Computed values

At the DFT (PBEsol) level, TlAlPAs (Cc) shows an average nearest-neighbor distance at the 4-coordinate Tl site of 2.642 angstrom.
At the DFT (PBEsol) level, AlAs3In2SbTl (Cm, #8) shows an average nearest-neighbor distance at the 4-coordinate Tl site of 2.760 angstrom.
According to DFT (PBE), a two-dimensional crystal of ordered TlGaS1.5Te0.5 (remark: doubtful) has an average nearest-neighbor distance at the 4-coordinate Tl site of 2.741 angstrom.